Simulation summary

Within r2SCAN, an In atom (bonded to 6 O; 3.52 Å from the defect) at an O vacancy holding two H (charge 0; as two H on metals; the missing O was bonded to 2 In, 1 Ga and 1 Zn; nearest metals In at 2.1 Å, Zn at 2.2 Å, Ga at 2.3 Å, In at 2.6 Å and Zn at 3.0 Å) in InGaZnO4 in the amorphous phase (remark: not checked against measurements; a learned potential made the glass; with the core hole its sign may differ) is found to have an initial-state In 1s core-level binding energy shift relative to the In average in the defect-free film of 0.09 eV and an initial-state In 1s core-level binding energy shift relative to the same atom in the defect-free structure of 0.11 eV. Within one-shot HSE06 on r²SCAN+rVV10 orbitals and geometries, an isolated slab with 5 metal-atom layers built from bulk P21/c HfO2 in the (-111) orientation (each surface carrying 2 added H2O per 44 Å²) (remark: not checked against measurements) is found to have an E − E_ref (ref.: bulk monoclinic P21/c with isolated H2O at 0 K) of 61.4 meV per cation. gaseous BBr2I⁻ (doublet, anion of: dibromoiodoborane) was studied in ωB97X-D3(BJ), where its harmonic vibrational frequency of mode 1 of 6 (ascending order) equals 111 1/cm, its harmonic vibrational frequency of mode 2 of 6 (ascending order) equals 118 1/cm, its harmonic vibrational frequency of mode 3 of 6 (ascending order) equals 183 1/cm, its harmonic vibrational frequency of mode 4 of 6 (ascending order) equals 382 1/cm, its harmonic vibrational frequency of mode 5 of 6 (ascending order) equals 600 1/cm and its harmonic vibrational frequency of mode 6 of 6 (ascending order) equals 642 1/cm. a single Cl adatom on monolayer WSe2 was studied in rev-vdW-DF2 (remark: the same calculation in r2SCAN+rVV10 missed its lab check on barriers), where its activation energy for adatom hopping along the easiest direction equals 0.053 eV. Within RPBE on rescaled rev-vdW-DF2 geometries, phosphorus substituting for a single silicon atom 0.6 Å beneath the nickel-terminated (100) surface of delta-Ni2Si (axis convention b < a < c) (remark: the same calculation in rev-vdW-DF2 missed its lab check on pure metals; the clean slab may be magnetic) is found to have a ΔE_sub (P from PH3(g) − 3/2 H2(g), Si to Si(s)) of -0.33 eV. Within RPBE//rev-vdW-DF2, loss of one H from BH2OC(CH3)(CHC(CH3)(O))* to form BHOC(CH3)(CHC(CH3)(O))* and H* on molybdenum (321) is found to have a forward barrier Ea,fwd, referenced to the adsorbed reactant of 0.34 eV and a transition-state level on the energy profile, with the gas-phase reactant as zero of -1.49 eV. Within rev-vdW-DF2//r²SCAN+rVV10, the reaction CH3* + H* → CH4(g) (recombinative desorption) at two neighbouring atoms of a step's edge (C-CH3 and C-H) on H-precovered 4H-SiC(0001) surface with bilayer steps, bare only where the reaction needs open sites (slab model with a 2.62 nm² lateral cell) (remark: r2SCAN+rVV10 missed its lab check on barriers; a higher saddle may lie on the way; a spin crossing wasn't calculated; the saddle covers only part of the step) is found to have an E_act of 3.60 eV. Within RPBE at r²SCAN's lattice, a C–H defect pair (C_O–H_i) in ordered Hf0.5Zr0.5O2 in Pc, no. 7 (polar orthorhombic phase, Hf and Zr in alternate (001) planes, charge +3, at a 3-fold site of O, C1 symmetry, local vibrational mode: the 3rd highest of 5, a bend or wag of H across its bond to C) (remark: the structure may be metastable in r2SCAN) is found to have an ω_harm of 1164 1/cm. the gas-phase reaction HCN → CN + H was studied in CCSD(T)//PBE0-D3(BJ) (remark: a large T1 diagnostic), where its 298 K enthalpy of reaction equals 526.6 kJ/mol. gaseous Ni(O)H (name: hydridooxonickel) was studied in ωB97X-D3(BJ) (remark: a ground state's spin is unsure), where its harmonic vibrational frequency of mode 1 of 3 (ascending order) equals 330 1/cm, its harmonic vibrational frequency of mode 2 of 3 (ascending order) equals 554 1/cm and its harmonic vibrational frequency of mode 3 of 3 (ascending order) equals 1891 1/cm. A Mg dopant on a Ta site in ferroelectric LiTaO3 in R3c, no. 161 was studied in DD-RSH-CAM (remark: the carriers may be the host's own; a charge may not be stable), where its E(+1/+3) - E_VBM equals 1.85 eV and its E_CBM - E(+1/+3) equals 4.77 eV. Within harmonic transition-state theory on rev-vdW-DF2, the dissociation of Al(N(CH3)2)2F* into Al(N(CH3)2)F* and N(CH3)2* on Al-terminated γ-TiAl(110) (remark: this method missed its lab check on barriers) is found to have a log10 of the forward rate constant in s⁻¹ at 200 °C of 3.3, a log10 of the forward rate constant in s⁻¹ at 300 °C of 5.1, a log10 of the forward rate constant in s⁻¹ at 400 °C of 6.4, a log10 kb (s⁻¹ per site, unit coverages) at 300 °C of 6.8 and a log10 of the reactive sticking coefficient at 300 °C of 0.0. the dissociation of gaseous Mo(O2CH) into Mo and O2CH was studied in CCSD(T)//ωB97X-D3(BJ) (remark: not checked against measurements), where its D_0 equals 3.81 eV. Within PBE0-D3(BJ)//ωB97X-D3(BJ), dissociative electron attachment to gas-phase HfCl3(OH) yielding HfCl2(OH)⁻ + Cl (remark: not checked against measurements) is found to have a thermochemical reaction threshold ΔE(0 K) of 4.26 eV. Within r2SCAN, a freestanding [110]-oriented nanowire, 0.44 nm in diameter, of RhSi in P213, no. 198 (8-atom Rh4Si4 repeat unit) (remark: partly reconstructed from the ideal cut) is found to have an average change in bond distances from the unrelaxed bulk cut to the optimized geometry of 0.6 % and a greatest width of the nanowire between atomic centres of 3.6 Å. Within r²SCAN-D4//ωB97X-D3(BJ), the gas-phase dissociative electron attachment e⁻ + SnCl3(OSiH3) → SnCl2(OSiH3)⁻ + Cl (remark: not checked against measurements) is found to have a thermochemical reaction threshold ΔE(0 K) of -0.44 eV.